{"formula": "gaseous NHMe", "case": "name: methylaminyl radical", "xc": "r2SCAN-D4//ωB97X-D3(BJ)", "remark": "this method's mean absolute error is over its lab check's limit", "adiabatic electron affinity [eV]": 0.25}
{"formula": "gaseous SiH(thf)", "case": "name: hydrido(tetrahydrofuran)silicon", "xc": "ωB97M-V//ωB97X-D3(BJ)", "remark": "not checked against measurements", "adiabatic electron affinity (the anion is in loosely held pieces) [eV]": 0.54}
{"formula": "gaseous NbF2Cl", "case": "name: chlorodifluoroniobium", "xc": "PBE0-D3(BJ)//ωB97X-D3(BJ)", "remark": "not checked against measurements; a ground state's spin is unsure", "adiabatic electron affinity [eV]": 1.32, "anion vertical detachment energy [eV]": 1.91}
{"formula": "gaseous Ge(NMe2)", "case": "name: (dimethylamido)germanium", "xc": "B2GP-PLYP-D3(BJ)//ωB97X-D3(BJ)", "remark": "not checked against measurements; a ground state's spin is unsure", "adiabatic electron affinity [eV]": 0.25, "anion vertical detachment energy [eV]": 0.53}
{"formula": "gaseous CH3CH2CH2NH", "xc": "ωB97M-V//ωB97X-D3(BJ)", "remark": "not checked against measurements", "adiabatic electron affinity [eV]": 0.58}
{"formula": "gaseous AlMe2(iPr)", "case": "name: isopropyldimethylaluminium", "xc": "CCSD(T)//ωB97X-D3(BJ)", "remark": "not checked against measurements; the ion is at best metastable", "adiabatic electron affinity [eV]": 0.10, "anion vertical detachment energy [eV]": 0.78}
{"formula": "gaseous CCl", "case": "name: chloromethylidyne radical", "xc": "r2SCAN-D4//ωB97X-D3(BJ)", "remark": "this method's mean absolute error is over its lab check's limit", "adiabatic electron affinity [eV]": 1.36}
{"formula": "gaseous CH3OO", "case": "name: methylperoxyl radical", "xc": "r2SCAN-D4//ωB97X-D3(BJ)", "remark": "this method's mean absolute error is over its lab check's limit", "adiabatic electron affinity [eV]": 0.92}
{"formula": "gaseous Rh(CO)(N2)", "case": "name: carbonyl(dinitrogen)rhodium", "xc": "CCSD(T)//ωB97X-D3(BJ)", "remark": "not checked against measurements; a large triples correction", "adiabatic electron affinity [eV]": 1.70}
{"formula": "gaseous COS", "case": "name: carbonyl sulfide", "xc": "CCSD(T)//ωB97X-D3(BJ)", "remark": "not checked against measurements; the ion is at best metastable", "adiabatic electron affinity [eV]": -0.02, "anion vertical detachment energy [eV]": 1.32}
{"formula": "gaseous YF", "case": "name: yttrium monofluoride", "xc": "CCSD(T)//ωB97X-D3(BJ)", "remark": "not checked against measurements; more diffuse functions might bind the anion more", "adiabatic electron affinity [eV]": 0.25, "anion vertical detachment energy [eV]": 0.28}
{"formula": "gaseous GeH(AsH3)", "case": "name: (arsine)hydridogermanium", "xc": "ωB97M-V//ωB97X-D3(BJ)", "remark": "not checked against measurements", "adiabatic electron affinity (the anion is rearranged) [eV]": 2.65}
{"formula": "gaseous Co(CO)2(NO)(NCMe)", "case": "name: (acetonitrile)dicarbonyl(nitrosyl)cobalt", "xc": "PBE0-D3(BJ)//ωB97X-D3(BJ)", "remark": "not checked against measurements; the ion is at best metastable", "adiabatic electron affinity [eV]": 0.34, "anion vertical detachment energy [eV]": 0.96}
{"formula": "gaseous OsO3F", "case": "name: fluorotrioxoosmium", "xc": "ωB97M-V//ωB97X-D3(BJ)", "remark": "not checked against measurements", "adiabatic electron affinity [eV]": 3.24, "anion vertical detachment energy [eV]": 4.14}
{"formula": "gaseous MoCl(OtBu)", "case": "name: (tert-butoxo)chloromolybdenum", "xc": "ωB97M-V//ωB97X-D3(BJ)", "remark": "not checked against measurements", "adiabatic electron affinity [eV]": 1.42}
{"formula": "gaseous GaMe3(OMe2)", "case": "name: (dimethyl ether)trimethylgallium", "xc": "PBE0-D3(BJ)//ωB97X-D3(BJ)", "remark": "not checked against measurements; the ion is at best metastable; a dipole-bound anion wouldn't show in this basis", "adiabatic electron affinity (the anion is in loosely held pieces) [eV]": -0.42}